{"compound": "wurtzite AlN", "system": "substitutional sulfur on the nitrogen site (S_N), charge-state-specific ground-state geometry", "method": "hybrid DFT (HSE06)", "remark": "not checked against measurements", "lowest principal value of the elastic dipole (positive if it expands the crystal) (charge 0) [eV]": 17.5, "middle principal value of the elastic dipole (positive if it expands the crystal) (charge 0) [eV]": 18.7, "highest principal value of the elastic dipole (positive if it expands the crystal) (charge 0) [eV]": 21.1}
{"compound": "wurtzite GaN", "space_group": "P63mc", "system": "interstitial Ar, in the lowest form on its migration path", "method": "hybrid DFT (HSE06)", "remark": "not checked against measurements", "lowest principal value of the elastic dipole (positive if it expands the crystal) (charge 0) [eV]": 17.8, "middle principal value of the elastic dipole (positive if it expands the crystal) (charge 0) [eV]": 17.8, "highest principal value of the elastic dipole (positive if it expands the crystal) (charge 0) [eV]": 43.2}
{"compound": "monoclinic ZrO2", "space_group": "P21/c", "system": "silicon–fluorine complex (Si_Zr–F_O), charge-state-specific ground-state geometry", "method": "hybrid DFT (HSE06)", "remark": "not checked against measurements", "lowest principal value of the elastic dipole (positive if it expands the crystal) (charge +1, Fermi level at the valence band top) [eV]": -10.7, "middle principal value of the elastic dipole (positive if it expands the crystal) (charge +1, Fermi level at the valence band top) [eV]": -9.6, "highest principal value of the elastic dipole (positive if it expands the crystal) (charge +1, Fermi level at the valence band top) [eV]": 6.0}
{"compound": "baddeleyite-type HfO2", "system": "fluorine–titanium complex (F_i–Ti_Hf), charge-state-specific ground-state geometry", "method": "DFT (r2SCAN)", "remark": "the supercell may bias an open shell's anisotropy; not checked against measurements", "lowest principal value of the elastic dipole (positive if it expands the crystal) (charge -2, Fermi level at the valence band top) [eV]": -1.3, "middle principal value of the elastic dipole (positive if it expands the crystal) (charge -2, Fermi level at the valence band top) [eV]": 2.5, "highest principal value of the elastic dipole (positive if it expands the crystal) (charge -2, Fermi level at the valence band top) [eV]": 6.1}